Computed values

Ti5Ge2N8 (R-3m) by DFT (r2SCAN) => energy of formation -1.33 eV per atom
FeB-type titanium monosilicide by DFT (r2SCAN) => energy of formation -0.79 eV per atom [measured: formation enthalpy = -39.2 kcal/mol (298 K)]
indium orthotantalate (InTaO4) (I41md) by DFT (r2SCAN) => energy of formation -2.57 eV per atom
Mg19Zn8N18 (P31m) by DFT (r2SCAN) => energy of formation -0.67 eV per atom
magnesium iodate (Mg(IO3)2) (Pa-3) by DFT (r2SCAN) => energy of formation -0.95 eV per atom
ScCoAlSi (Cmc21) by DFT (r2SCAN) => energy of formation -0.65 eV per atom
CoSn-type PtTl by DFT (r2SCAN) => energy of formation -0.17 eV per atom
PdCu3Be4 (I4/mmm) by DFT (r2SCAN) => energy of formation -0.21 eV per atom